crystal  method  minimum adatom–Cu distance in the ground-state adsorption geometry [Å]  zad − z_top(clean) at the lowest-energy site [Å]  QTAIM (Bader) charge at the minimum-energy site [e]  size of the adatom's Hirshfeld spin moment at its lowest-energy binding site [μ_B]
a single Ni adatom on Cu(100) under 1.5% of biaxial tension  r²SCAN+rVV10  2.34  1.46  0.00  0.93